First-principles data

crystal & space group & case & functional & remark & result \\
\hline
bare α-Al2O3(0001) & - & surface O atom (bonded to 3 Al, and to Cl of the adsorbate; 0.1 Å below the adsorbate-free surface's top heavy atom) beside reacted Cl2 (split into Cl (on O) and Cl (on Al)), coverage 0.73 per nm² & r²SCAN on r²SCAN+rVV10 geometries & other products may be lower; less sure, as electrons probably drifted into a level that the hole pulls down & O Bader charge (core-hole state, incl. hole charge) -0.74 e \\
hydroxylated monoclinic HfO$_2$($\bar{1}$11) surface (2.3 terminal OH/nm², 2.3 bridging OH/nm²) & - & surface O atom (bonded to Hf, and to Hf of the adsorbate; accepting an H bond from O; level with the adsorbate-free surface's top heavy atom) beside the adsorbed product of the step O-Hf(NEtMe)3* + O3 → O-Hf(NEtMe)2(NMeCHMe-OOOH)* (earlier: Hf(NEtMe)4 binds at O-H and loses NEtMe as HNEtMe), areal coverage of 0.76 per square nanometer & r²SCAN on r²SCAN+rVV10 geometries & the product may have lower forms & Bader effective charge of oxygen in the ground state -1.23 e; O Bader charge (core-hole state, incl. hole charge) -0.75 e \\
quartz (silicon(IV) oxide) & P3$_2$21 & $\mathrm{Zr_{Si}}$-$\mathrm{O_{i}}$, charge state -2 & r²SCAN & - & atoms-in-molecules (AIM) charge of one oxygen atom 0.6 Å from the defect's center -1.50 e; atoms-in-molecules (AIM) charge of one silicon atom 1.4 Å from the defect's center 3.21 e; atoms-in-molecules (AIM) charge of one oxygen atom 2.2 Å from the defect's center -1.62 e; atoms-in-molecules (AIM) charge of one oxygen atom 2.3 Å from the defect's center -1.44 e; atoms-in-molecules (AIM) charge of one oxygen atom 2.6 Å from the defect's center -1.61 e; atoms-in-molecules (AIM) charge of one oxygen atom 2.7 Å from the defect's center -1.51 e \\
Ru(0001)-p(2×2)-O (θ = 1/4, hcp sites) & - & surface O atom (bonded to 3 Ru, and to Hf of the adsorbate; 0.2 Å above the adsorbate-free surface's top heavy atom) beside reacted HfCp2Me2 (split into C11H13Hf (on O) and CH3 (on Ru)), areal coverage of 0.99 per square nanometer & r²SCAN on r²SCAN+rVV10 geometries & other products may be lower & Bader effective charge of oxygen in the ground state -1.10 e; O Bader charge (core-hole state, incl. hole charge) -0.77 e \\
InGaZnO4 & P2/m & P on O's site, Ga and Zn ordered in rows, charge +1, on the O site with 2 Ga at 1.90 Å and 2 Zn at 1.99 to 2.34 Å, atom: O with 1 P at 1.71 Å and 1 In at 2.13 Å, 1.7 Å from the defect & r²SCAN & - & ground-state partial charge on oxygen from Bader analysis -1.40 e; defect-induced change in the Bader charge on oxygen -0.12 e \\
monoclinic hafnium zirconate & Pc & $\mathrm{V_{Zr}}$-$\mathrm{H_{i}}$, polar orthorhombic phase, alternating Hf/Zr (001) layers, charge state -1 & r²SCAN & - & average partial charge from Bader analysis of 2 oxygen atoms 3.0 Å away from the defect center -1.27 e; atoms-in-molecules (AIM) charge of one hafnium atom 3.0 Å from the defect's center 2.65 e; atoms-in-molecules (AIM) charge of one hafnium atom 3.1 Å from the defect's center 2.65 e; atoms-in-molecules (AIM) charge of one hafnium atom 3.2 Å from the defect's center 2.66 e; atoms-in-molecules (AIM) charge of one hafnium atom 3.5 Å from the defect's center 2.65 e; average partial charge from Bader analysis of 2 zirconium atoms 3.7 Å away from the defect center 2.65 e \\
diamond-cubic germanium & Fd$\bar{3}$m & $\mathrm{O_{i}}$-$\mathrm{O_{i}}$, at the measured lattice, charge 0, atom: O with 2 Ge at 1.79 to 1.82 Å, part of the defect & r²SCAN & - & ground-state partial charge on oxygen from Bader analysis -1.21 e \\
hydroxylated (0001) surface of wurtzite ZnO with 5.6 bridging OH groups per nm² & - & surface O atom (bonded to 2 H and Zn; donating an H bond to Br, donating an H bond to O; 0.6 Å above the adsorbate-free surface's top heavy atom) beside reacted HBr (split into Br (on Zn) and H (on O)), areal coverage of 0.92 per square nanometer & r²SCAN on r²SCAN+rVV10 geometries & the slab has an unscreened polarization field; other products may be lower & Bader effective charge of oxygen in the ground state -1.33 e; O Bader charge (core-hole state, incl. hole charge) -0.85 e \\